First-principles data

transition-state theory on r2SCAN+rVV10 predicts that the reaction F* + HfCp(NMe2)3 → NMe2* + Hf(C5H5)F(NMe2)2 (HfCp(NMe2)3 = (cyclopentadienyl)tris(dimethylamido)hafnium) on amorphous HfO₂ with 6.7 × 10¹⁴ F atoms/cm² (1.19 nm² cell, gas at 10 Pa) (remark: this method missed its lab check on sticking probabilities; one patch of a glass that a learned potential made; the saddle may be that of another motion; the slab has a lower form) has a Arrhenius activation energy of the reaction from the adsorbed state (250 °C) of 1.07 eV, a log10 of the prefactor of the reaction from the adsorbed state in s⁻¹ (250 °C) of 15.0, a log10 of the rate constant of the reaction from the adsorbed state in s⁻¹ (250 °C) of 4.7, a log10 of the reverse rate constant in s⁻¹ (250 °C) of 8.5 and a log10 of the reaction probability per collision (250 °C) of 0.0.